Computed values

* Hf₇Ba₂O₁₆ (space group No. 148): HSE06 magnetic moment 0.00 μB/atom
* CaNiGe (space group P4/nmm): r²SCAN V/N 19.0 A^3/atom
* CdAg₅Li₂ (space group No. 55), neutral lithium vacancy, under lithium-rich conditions: r²SCAN defect formation energy 1.24 eV
* NiGdO₂ (space group No. 12): HSE06 magnetic moment 0.00 μB/atom